Simulation summary

crystal & system & theory & remark & core-level C 1s binding-energy shift (relative to C bonded to H, 2 C and Co in gaseous CoCp(CO)2) [eV] \\
\hline
dried non-crystalline SiO2 with strained, surface-exposed Si and free OH at an areal density of 1.4 nm⁻² & C atom (in C7H5CoO2; bonded to H, 2 C and Co; one of 5 alike) of reacted CoCp(CO)2 (inserted into a surface Si-O bond), coverage 0.69 per nm² & PBEsol ΔSCF on r2SCAN+rVV10 geometries & not checked against measurements; one small patch, and a learned potential made the glass; the surface is metastable, as it has a lower form; other products may be lower & 0.08 \\